| Crystal | Space group | Case | Method | Remark | Result |
|---|---|---|---|---|---|
| BeCd₃Te₄ | P4̄3m, no. 215 | (2 1 0)-oriented surface, half a layer of Cd termination above Te, Cd (out of CdBe) and Te and, on the other side, Be (out of CdBe) termination above Te, half a layer of Cd and Te | r2SCAN+rVV10 | - | average surface energy 0.46 J m-2; mean tensile surface stress averaged over in-plane directions 0.1 N/m |
| HgZnS2 | Cm | S on Zn's site, site 2a at 0.49 0 0.48, in the growth that favours it most | r2SCAN with HSE06 band edges | further charges may be stable | E_f(q = +4, EF = E_VBM) 1.03 eV; E_f(q = +3, EF = E_VBM) 0.91 eV; E_f(q = +2, EF = E_VBM) 1.04 eV; E_f(q = +1, EF = E_VBM) 1.36 eV; E_f(q = 0, EF = E_VBM) 2.01 eV |
| GaO₆Tb₃ | Cmc2₁, no. 36 | (0 1 0)-oriented surface, 2 O termination above O | r2SCAN | - | surface relaxation Δz of the outer O atoms (relative to the slab center, outward positive) -0.43 Å |
| GeMn₂ | P6̄2m, no. 189 | (101̄0)-oriented surface, Mn termination above Ge, Mn and GeMn2 | r2SCAN | - | surface formation energy 1.6 J m-2 |
| pyrope (Al₂Mg₃O₁₂Si₃) | - | self-trapped electron | r2SCAN | no self-trapped carrier was found | energy gain upon self-trapping 0.00 eV |
| AuS₂Y | R3̄m, no. 166 | point defect Va_Au, in the growth that favours it most | r2SCAN+rVV10 with HSE06 band edges | - | formation energy (EF = Eg/2) 0.09 eV |
| LiBeAs | P4/nmm | (101) surface, ending in Li over Be, from the bulk band edges | HSE06 | - | E_vac − E_VBM 3.6 eV |
| orthorhombic YFeO3 | Pnma | (001) surface, ending in 2 O over O, from the bulk band edges | r2SCAN+U | - | E_vac − E_VBM 5.9 eV |
| Al₂Cs₃Sb₃ | P2₁/m, no. 11 | point defect Va_Al | r2SCAN+rVV10 with HSE06 band edges | further charges may be stable | transition level (+1/−1) above Ev 0.52 eV; transition level (+1/−1) below Ec 0.73 eV; transition level (−1/−3) above Ev 1.19 eV; transition level (−1/−3) below Ec 0.07 eV |
| ZrOTe | P4/nmm | Al on Zr's site | HSE06 | - | transition level (+1/−1) above Ev 0.35 eV; transition level (+1/−1) below Ec 0.94 eV |
| Y2Mg | Cmcm | (010) surface, ending in Mg over Y | r2SCAN | - | direction-averaged surface stress (tensile positive) 0.2 N/m |
| Ca₅N₆Si₂ | C2/m, no. 12 | point defect Va_Ca, site 4h at 0 0.24 0.5 | r2SCAN with HSE06 band edges | - | N_unpaired (q = -1) 1; N_unpaired (q = -2) 0.00 |
| C₄NTi₅ | Immm, no. 71 | (0 1 1)-oriented surface, N termination above Ti and, on the other side, Ti termination above C, Ti, C, Ti, C, Ti and C | r2SCAN | - | average surface energy 2.80 J m-2; mean tensile surface stress averaged over in-plane directions 1.1 N/m |
| Ca₃O₁₂Te₂Zn₃ garnet | - | point defect Ca_Zn | r2SCAN with HSE06 band edges | - | ZPL position for electron capture by a center of charge +1 3.48 eV; relaxation energy for electron capture in charge state +1 1.16 eV; average phonon energy ⟨ħω⟩ for electron trapping at a defect of charge +1 55 meV; Huang–Rhys factor (lower bound) for electron capture in the +1 charge state 21.0; classical NMP barrier (e⁻ capture, initial charge state +1) 1.16 eV; PL peak position for radiative electron capture by the +1 charge state 2.32 eV |
| Ca₁₋ₓLaₓ (x = 0.254) | Fm3̄m, no. 225 | random alloy | r2SCAN | - | average first-neighbour Ca–Ca interatomic distance 3.90 Å; mean nearest-neighbor Ca–La bond distance 3.92 Å; average first-neighbour La–La interatomic distance 3.68 Å |
| VₓSn₁₋ₓO₂ (x = 0.625) | Cmmm, no. 65 | random alloy | r2SCAN+U | The cell didn't keep the structure that is given, since the atoms of one kind of site moved 0.21 Å together, so its values are those of a distorted form | mixing energy 30.0 meV/atom; alloy interaction parameter 0.384 eV per shared site; total spin moment per atom 0.21 Bohr magnetons per atom; calculated density 5.60 g/cm^3; unit-cell volume increase over the Vegard value 0.4 % |